{"compound": "silicon carbide (SiC)", "space_group": "P42/mnm", "method": "GGA-PBEsol", "elastic Debye temperature [K]": 1017, "lab value": "SiC (3C, F-43m): Debye temperature 1200 K (300 K)"}
{"compound": "AlZn2Cu", "space_group": "I4/mmm", "method": "GGA-PBEsol", "elastic Debye temperature [K]": 222.5}
{"compound": "Pd2Bi", "space_group": "Cmc21", "method": "GGA-PBEsol", "elastic Debye temperature [K]": 198.0}
{"compound": "Mg3Zn2", "space_group": "Immm", "method": "LDA", "elastic Debye temperature [K]": 362.7}
{"compound": "PtRuW2", "space_group": "I4/mmm", "method": "GGA-PBEsol", "elastic Debye temperature [K]": 417.6}
{"compound": "D022 Ni3Mo", "method": "GGA-PBEsol", "elastic Debye temperature [K]": 488.6}
{"compound": "CoZrMg", "space_group": "Cmcm", "method": "GGA-PBEsol", "elastic Debye temperature [K]": 328.8}
{"compound": "In6NP3As2", "space_group": "Cm", "method": "PET-MAD-S 1.6 (machine-learned potential)", "elastic Debye temperature [K]": 272.4}